DFT results

Calculations on the reaction SiH4(g) → SiH3* + H* (dissociative adsorption; SiH3 goes to the P atom and H to the In atom) at two bonded surface atoms (bare In and bare P) on (2×2) reconstruction of clean InP(111)A (1.80 nm² cell) with r2SCAN+rVV10 yield a TS distance between the Si and P atoms that become bonded of 2.56 angstrom, a TS distance between the H and In atoms that become bonded of 1.97 angstrom, a TS bond length of the Si–H bond that is cleaved of 1.68 angstrom and a lower bound on the TS imaginary frequency of 286 cm⁻¹.